Calculations on Sr3PN [Cm] with r2SCAN+D4 (remark: doubtful: the cell and its end members may not have kept one structure) yield an energy of mixing from Sr3N2 and Sr3P2 in the C2/m structure of 99.51 meV/atom.